Calculated properties

| Crystal | System | Functional | Remark | Log10 of the rate constant of the reaction from the adsorbed state in s⁻¹ (250 °C) |
|---|---|---|---|---|
| a-HfO2 with a surface OH coverage of 6.7 per nm² | reaction Hf(NMe2)4 → HfC8H24N4(H)* (in which the surface's O-H bond parts, with what it took from the surface in brackets; Hf(NMe2)4 = tetrakis(dimethylamido)hafnium) at a full inhibitor layer of (dimethylamino)dimethyl(3,3,3-trifluoropropyl)silane (bound by SiMe2(C2H4CF3)(NMe2) + H* → SiC5H10F3* + C2H7N; 1.7 per nm²), less one molecule per cell,, 1.19 nm² cell, gas at 10 Pa | transition-state theory on optB88-vdW//r2SCAN+rVV10 | not checked against measurements; one patch of a glass that a learned potential made; with estimated vibrations | 8.6 |
| clean (110) surface of tungsten | reaction [C4H9S]* + Mo(MeCp)(CO)2(NO) → MeCp* + [C4H9S]Mo(CO)2(NO) (Mo(MeCp)(CO)2(NO) = dicarbonyl(methylcyclopentadienyl)(nitrosyl)molybdenum) at a full inhibitor layer of butanethiol (bound by BuSH → C4H9S* + ½ H2; 6.1 per nm²), 1.48 nm² cell, gas at 10 Pa | transition-state theory on rev-vdW-DF2//r2SCAN+rVV10 | not checked against measurements; a structure isn't fully relaxed; an inhibitor lifts off the surface, over an unknown barrier; from a constrained structure, not a true saddle; includes a rearrangement of the surface; other bonds change too; the top may be a constrained point on the way into the layer; with estimated vibrations | -39.6 |
| bare Ru(0001) | reaction HfCl4 → HfCl3* + Cl* at a full inhibitor layer of 1-octanethiol (bound by OctSH → C8H17S* + ½ H2; 5.7 per nm²), 1.57 nm² cell, gas at 10 Pa | transition-state theory on optB88-vdW//r2SCAN+rVV10 | not checked against measurements; from a constrained structure, not a true saddle; the top may be a constrained point on the way into the layer; with estimated vibrations | -19.4 |
| amorphous SiO2 with 4.1 OH per nm², carrying the product of O-H* + CoCp2 → O-Co(C5H5)* + CpH | reaction Co(C5H5)* + H2 → CoH(C5H5)* + H* (with that H on an atom that held the fragment), 1.45 nm² cell, gas at 10 Pa | transition-state theory on ωB97M-V//r2SCAN+rVV10 | not checked against measurements; a spin crossing wasn't calculated; an unconfirmed saddle; one patch of a glass that a learned potential made; the precursor's own reaction is doubtful; the slab has a lower form; with estimated vibrations | 2.3 |